Simulation summary

## bixbyite In₂O₃ (space group Ia3̄), indium-site copper, charge 0, spin 1, on the In site with 6 O at a mean 2.18 Å, about S6 symmetry, nucleus: In with 6 O at 2.14 to 2.23 Å, 6.36 Å from the atom with the most spin, mean of 6 alike
HSE06 results
remark: the sign means little, as η is near 1
¹¹⁵In nuclear quadrupole coupling constant: 103 MHz
asymmetry parameter η: 0.98